Computed values

An O atom (bonded to 2 In and 2 Zn; 3.35 Å from the defect) at an O vacancy (charge +2; the missing O was bonded to 1 Ga and 2 Zn; nearest metals Zn at 2.2 Å, Zn at 2.4 Å, Ga at 2.5 Å, Ga at 2.7 Å and Ga at 2.7 Å) in a-InGaZnO₄ (cooling rate 270 K/ps) was studied in r²SCAN (remark: not checked against measurements; a learned potential made the glass; includes a lasting rearrangement of the glass; without the cell's charged background, about 0.2 eV higher per unit of positive charge; with the core hole its sign may differ), where its initial-state O 1s core-level binding energy shift relative to the O average in the defect-free film equals -0.03 eV and its O 1s binding energy shift in the initial-state approximation, relative to the same atom without the defect equals 0.26 eV.